Crystal & System & Functional & Remark & Electron binding energy of occupied level 20, numbered downward from the highest with degenerate levels taken together [eV] & Electron binding energy of occupied level 21, numbered downward from the highest with degenerate levels taken together [eV] & Electron binding energy of occupied level 22, numbered downward from the highest with degenerate levels taken together [eV] & Electron binding energy of occupied level 23, numbered downward from the highest with degenerate levels taken together [eV] & Electron binding energy of occupied level 24, numbered downward from the highest with degenerate levels taken together [eV] & Electron binding energy of occupied level 25, numbered downward from the highest with degenerate levels taken together [eV] \\
\hline
gaseous Sn(OH)(dmamp) & name: (1-dimethylamino-2-methyl-2-propoxo)(hydroxo)tin & G0W0@ωB97X-D3(BJ)//ωB97X-D3(BJ) & not checked against measurements & 20.3 & 22.0 & 22.8 & 23.6 & 24.3 & 28.8 \\